Simulation summary

SevenNet-l3i5 (machine-learned potential) run on monoclinic MgZnCl4 (magnesium zinc chloride) (Pc) finished: G_Hill = 3.69 GPa, Young's modulus E in the Hill approximation = 8.78 GPa, ω_max(Γ) of the simulation cell = 351.8 cm-1, energy of mixing ΔE_mix (reference states: ZnCl2 and MgCl2, both in space group Pna21) = 3.493 meV per atom, Poisson's ratio (Voigt–Reuss–Hill average) = 0.189, polycrystalline longitudinal sound velocity = 2.174 km s⁻¹